Calculated properties

According to r2SCAN, Ca4Pt2FeNiN2 (I4/mmm, tetragonal) (+1.6% (001) biaxial strain, out-of-plane dimension fixed) has a net magnetic moment μ of 0.20 μB/atom.
At the HSEsol level, lithium lanthanum ruthenium oxide (LiLa2RuO6) (C2/m, monoclinic) (remark: not the ground state) shows a net magnetic moment μ of 0.30 μB/atom.
At the BEEF-vdW level, TiPt3S6Te2 (P3m1, trigonal) shows a net magnetic moment μ of 0.02 μB/atom.
According to LDA, yttrium manganese aluminum carbide (YMn2Al2C) (P4/mmm, tetragonal) has a net magnetic moment μ of 0.27 μB/atom.
At the HSEsol level, iron rhodium germanide (FeRh4Ge3) (P4/mmm, tetragonal) shows a net magnetic moment μ of 0.53 μB/atom.
At the r2SCAN+rVV10 level, D019 WCo3 (P63/mmc) (+3% biaxial strain in the (10-10) plane, other dimensions held) shows a net magnetic moment μ of 0.50 μB/atom.
At the HSE06 level, the Co-Mn-Fe compound Co2MnFe (P4/mmm, tetragonal) shows a net magnetic moment μ of 2.49 μB/atom.
According to LDA, the Al-W-V compound Al3W2V (P4/mmm, tetragonal) (using the Ta3W2V cell parameters) has a net magnetic moment μ of 0.20 μB/atom.
At the TM level, gold ruthenium bromide (Au2RuBr6) (R-3, rhombohedral) shows a net magnetic moment μ of 0.19 μB/atom.
According to SCAN+rVV10, praseodymium cobalt copper boride (Pr2CoCu3B4) (C222, orthorhombic) has a net magnetic moment μ of 0.55 μB/atom.
At the PBEsol level, the Au-Fe-Zn compound AuFe2Zn (P4/mmm, tetragonal) shows a net magnetic moment μ of 1.25 μB/atom.
At the r2SCAN level, the Ti-Ir-Co-Al compound TiIrCoAl (F-43m, cubic) (under 16 GPa) shows a net magnetic moment μ of 0.25 μB/atom.
According to PBEsol, the W-Co compound WCo2 (Immm, orthorhombic) has a net magnetic moment μ of 0.27 μB/atom.
At the PBEsol level, strontium iron sulfide (SrFe2S4) (I4/m, tetragonal) shows a net magnetic moment μ of 0.00 μB/atom.
According to PBEsol+SOC, α-Sr2VO4 has a net magnetic moment μ of 0.12 μB/atom.
According to HSE06, BaMnNiSbAs (C2221, orthorhombic) has a net magnetic moment μ of 1.00 μB/atom.
According to PBEsol, scandium vanadium aluminum nitride (Sc2VAlN) (P4/mmm, tetragonal) has a net magnetic moment μ of 0.17 μB/atom.
According to LDA, MnFeAl (P4/nmm) has a net magnetic moment μ of 0.35 μB/atom.
According to N12, stannite-type Cu2MnSnSe4 (biaxial ε_∥ = +2%, (001) plane) has a net magnetic moment μ of 0.58 μB/atom.
At the PBEsol level, VRuAu2 (P4/mmm) shows a net magnetic moment μ of 0.27 μB/atom.
According to PBEsol, BaNi2Ge2O7 (I4/mmm) (remark: not the ground state) has a net magnetic moment μ of 0.31 μB/atom.
According to PBEsol, the Ti-Rh-Ni compound TiRhNi2 (I4/mmm, tetragonal) (under 4.5 GPa) has a net magnetic moment μ of 0.16 μB/atom.
At the TASK level, chromium tin oxide (CrSnO2) (P63/mmc, hexagonal) (biaxial ε_∥ = +1.5%, (11-20) plane) shows a net magnetic moment μ of 0.75 μB/atom.
According to HSE06, ordered Zr0.5Ti0.5Zn2 (F-43m, cubic) (biaxial ε_∥ = +2.25%, (001) plane) has a net magnetic moment μ of 0.44 μB/atom.
At the r2SCAN level, TiTa2CN2 (P3m1) (on the lattice of TiW2CN2) shows a net magnetic moment μ of 0.10 μB/atom.
At the AM05 level, ordered MnAl1.5In0.5 (Fmmm, orthorhombic) shows a net magnetic moment μ of 0.48 μB/atom.
At the MVS level, the Co-Pd compound Co5Pd (P-3m1, trigonal) (under 10 GPa) shows a net magnetic moment μ of 1.58 μB/atom.
According to LDA, vanadium thallium fluoride (VTl2F4) (I4/mmm, tetragonal) (biaxial ε_∥ = +1.6%, (001) plane) has a net magnetic moment μ of 0.42 μB/atom.
At the HSE06 level, manganese silicide (Mn3Si) (Pm-3m, cubic) shows a net magnetic moment μ of 3.10 μB/atom.
At the PBEsol level, L12 Mn3Ge (Pm-3m, cubic) (biaxial ε_∥ = -1%, (001) plane) shows a net magnetic moment μ of 1.25 μB/atom. Experiment gives unstrained Mn3Ge (D0_22, I4/mmm) a saturation moment per atom of 0.23 μB (298 K, composition Mn3.4Ge).
At the WC level, VAu2 (I4/mmm) (remark: not the ground state) shows a net magnetic moment μ of 0.60 μB/atom.
At the BLYP level, Pd2Ni (I4/mmm) (+3% uniaxial strain along [001], other dimensions held) shows a net magnetic moment μ of 0.46 μB/atom.